Simulation summary

Crystal & Symmetry & Case & Functional & Remark & Result & expt. \\
\hline
GaAl2P2Sb & I-4m2 & substitutional In on the Ga site, 1 in 5 & PBEsol & - & theoretical largest eigenvalue gap in the neighborhood of the Fermi level 0.940 eV; theoretical HOMO-LUMO energy gap ΔEHL 0.940 eV & - \\
TlC4O2F2 & P-1 & substitutional P on the O site (site 2 of 2), 12.5% P & SOGGA11-X & doubtful & theoretical largest eigenvalue gap in the neighborhood of the Fermi level 2.522 eV & - \\
LiNbO3-type MgTiO3 & R3c & Ir substituting for Ti, 12.5% Ir & HSE06 & - & theoretical largest eigenvalue gap in the neighborhood of the Fermi level 1.575 eV; theoretical HOMO-LUMO energy gap ΔEHL 1.575 eV; net magnetic moment of the simulation cell (spin only) 1 Bohr magnetons; highest spin magnetic moment among all atomic sites 0.588 Bohr magnetons & undoped MgTiO3 (geikielite, R-3): band gap = 3.7 eV \\
CaPdF4 & I4/mcm & substitutional Sr on the Ca site, 1 in 4 & HSE06 & doubtful & theoretical largest eigenvalue gap in the neighborhood of the Fermi level 3.432 eV & - \\
Cd7STe6 & R3m & neutral Te vacancy (site 6 of 6), 42-atom cell & HSE06 & - & theoretical largest eigenvalue gap in the neighborhood of the Fermi level 1.427 eV; theoretical HOMO-LUMO energy gap ΔEHL 1.427 eV & - \\
MgScAlO4 & Imma & neutral Sc antisite on the Al site, 28-atom cell & HSE06 & - & theoretical largest eigenvalue gap in the neighborhood of the Fermi level 5.913 eV; theoretical HOMO-LUMO energy gap ΔEHL 5.913 eV & - \\
scheelite-type BaMoO4 & I41/a & substitutional Na on the Ba site, 1 in 4 & HSE06 & - & theoretical largest eigenvalue gap in the neighborhood of the Fermi level 4.833 eV; theoretical HOMO-LUMO energy gap ΔEHL 0.261 eV; net magnetic moment of the simulation cell (spin only) 1 Bohr magnetons; highest spin magnetic moment among all atomic sites 0.254 Bohr magnetons & undoped BaMoO4 (scheelite, I41/a): optical gap = 4.47 eV (powder, ball-milled 30 min at 850 rpm, crystallite size 27 nm, UV-Vis absorption) \\
InGa6P5As2 & R3m & - & r2SCAN+D3(BJ)-ATM & - & theoretical largest eigenvalue gap in the neighborhood of the Fermi level 0.886 eV; theoretical HOMO-LUMO energy gap ΔEHL 0.886 eV & - \\
Ga6Se5S & P3m1 & - & PBE0 & - & theoretical largest eigenvalue gap in the neighborhood of the Fermi level 2.494 eV; theoretical HOMO-LUMO energy gap ΔEHL 2.494 eV & - \\
LaBiO3 & P21/c & neutral Bi vacancy, 40-atom cell & DD-PBE0 & doubtful & theoretical largest eigenvalue gap in the neighborhood of the Fermi level 1.481 eV & - \\
In4AlP4As & Imm2 & Cd substituting for In (site 3 of 4), 1 in 12 & r2SCAN & - & theoretical largest eigenvalue gap in the neighborhood of the Fermi level 1.153 eV; theoretical HOMO-LUMO energy gap ΔEHL 0.000 eV & - \\
SnSi15 & Cm & - & SCAN0 & - & theoretical largest eigenvalue gap in the neighborhood of the Fermi level 1.125 eV; theoretical HOMO-LUMO energy gap ΔEHL 1.125 eV & - \\
monoclinic InVO4 & C2/m & substitutional Sb on the In site (site 1 of 2), 1 in 4 & DD-r2SCANH & - & theoretical largest eigenvalue gap in the neighborhood of the Fermi level 4.304 eV; theoretical HOMO-LUMO energy gap ΔEHL 4.304 eV & - \\
Zn3S2Te & P63mc & substitutional Se on the Te site, 1 in 6 & r2SCAN+D3(BJ)-ATM & - & theoretical largest eigenvalue gap in the neighborhood of the Fermi level 0.749 eV; theoretical HOMO-LUMO energy gap ΔEHL 0.749 eV & - \\
wurtzite MgTe & - & substitutional Rh on the Mg site, 1 in 18 & rMS-RPBEl & doubtful & theoretical largest eigenvalue gap in the neighborhood of the Fermi level 1.459 eV & undoped MgTe (β, wurtzite, P63mc): band gap = 3.49 eV (direct) \\
K2YSbTe4 & P2/m & substitutional Br on the Te site (next to 2 Sb and 1 Y), 1 in 16 & HSE06 & - & theoretical largest eigenvalue gap in the neighborhood of the Fermi level 1.449 eV; theoretical HOMO-LUMO energy gap ΔEHL 0.000 eV & - \\
GaAlB2As4 & Amm2 & In substituting for Al, 1 in 4 & PBEsol & - & theoretical largest eigenvalue gap in the neighborhood of the Fermi level 0.466 eV; theoretical HOMO-LUMO energy gap ΔEHL 0.466 eV & - \\
Y2V2O7 & C2/m & Cl substituting for O (site 3 of 3), 1 in 21 & r2SCAN0 & doubtful & theoretical largest eigenvalue gap in the neighborhood of the Fermi level 2.188 eV & - \\
SrCaMo2O8 & I-4m2 & neutral Mo vacancy (site 2 of 2), 36-atom cell & LDA & - & theoretical largest eigenvalue gap in the neighborhood of the Fermi level 1.777 eV; theoretical HOMO-LUMO energy gap ΔEHL 1.777 eV & - \\
half-Heusler ZrPdGe & - & - & DD-r2SCANH & - & theoretical largest eigenvalue gap in the neighborhood of the Fermi level 0.939 eV; theoretical HOMO-LUMO energy gap ΔEHL 0.939 eV & - \\
ferroelectric LiTaO3 & R3c & Ni substituting for Li, 1 in 8 & HSE06 & - & theoretical largest eigenvalue gap in the neighborhood of the Fermi level 4.538 eV; theoretical HOMO-LUMO energy gap ΔEHL 0.000 eV; net magnetic moment of the simulation cell (spin only) 1.01 Bohr magnetons; highest spin magnetic moment among all atomic sites 1.619 Bohr magnetons & undoped LiTaO3 (R3c): band gap = 4.7 eV \\
Fr2NaTlF6 & Fm-3m & substitutional O on the F site, 16.7% O & mBJ & - & theoretical largest eigenvalue gap in the neighborhood of the Fermi level 3.720 eV; theoretical HOMO-LUMO energy gap ΔEHL 0.000 eV & - \\
HfSi2O6 & C2/c & - & r2SCAN & - & theoretical largest eigenvalue gap in the neighborhood of the Fermi level 6.217 eV; theoretical HOMO-LUMO energy gap ΔEHL 6.217 eV & - \\
CsSbCl6 & R-3 & - & rSCAN & - & theoretical largest eigenvalue gap in the neighborhood of the Fermi level 3.459 eV; theoretical HOMO-LUMO energy gap ΔEHL 2.421 eV & - \\